Simulation summary

When PSc in Fm-3m (lattice fixed to that of GaP) is calculated with LDA+SOC, the theoretical band gap is 0.00 eV. When unstrained PSc (Fm-3m) is measured, the band gap is 1.1 eV.
When Ge2MoTaTi2 in Pmc2_1 is calculated with r2SCAN, the E_form is -0.56 eV atom⁻¹.
We ran rSCAN on Ag2CuSn in Fm-3m (P = 4 GPa) and found that its volume is 16.8 A^3/atom.
When AgNi3Ti8 in P4/mmm is calculated with r2SCAN, the density of electronic states g(E) within roughly 0.4 eV on either side of the Fermi level is 0.754 states/eV per atom, the G_H is 59.18 GPa, the aggregate Young's modulus Y (VRH) is 155.9 GPa, the elastic constant C11 is 238.9 GPa, the elastic constant C12 is 78.19 GPa and the elastic constant C13 is 119.3 GPa.
We ran PBEsol on Fe8Ni3Pt2Rh3 in Amm2 and found that its E_form is -0.04 eV atom⁻¹.
We ran LAK on CuS2Y in P-4m2 and found that its E_form is -1.48 eV atom⁻¹.
When AtCl2I in P-1 (P = 0.5 GPa) is calculated with r2SCAN+D4, the theoretical band gap is 0.93 eV.
We ran r2SCAN on Ba2IrLaO6 in C2/m ((001)-plane biaxial strain: +1%) and found that its theoretical band gap is 0.00 eV.